DFT results

Calculations on a Br atom (in Br2Sn; bonded to Sn, and to 3 Cu of the surface; one of 2 alike) of reacted SnBr4 (split into Br2Sn (on Cu) and 2 × Br (on Cu)) on adsorbate-free Cu(111) (adsorbed at a surface density of 1.14 × 10¹⁴ per cm²) with r2SCAN+rVV10 (remark: other products may be lower) yield a bond length Br-Sn of 2.91 Å, a shortest bond length Br-Cu (to the surface) of 2.62 Å, a longest bond length Br-Cu (to the surface) of 2.67 Å and a height above the adsorbate-free surface's top heavy atom of 2.2 Å.